First-principles data

Co2LaNaO5 (space group P2_1/m), ion: Na, by: vacancy, directions: 1
functional: r2SCAN+U (on a learned potential's structures, which DFT didn't relax again where its forces were small, with any size correction from that potential's own relaxations)
Na vacancy migration barrier along the lowest-energy path: 0.76 eV